Simulation summary

We ran GGA-PBEsol on Hf substituting for Ta (site 1 of 2) in Ti2TaNbC2 (space group P3m1) (25% Hf) and found that its average DOS within approximately ±0.4 eV of the Fermi level is 0.763 states/eV per atom. When Se substituting for S in CsYbS2 (space group P63/mmc) (1 in 16) is calculated with r²SCAN, the average DOS within approximately ±0.4 eV of the Fermi level is 2.665 states/eV per atom.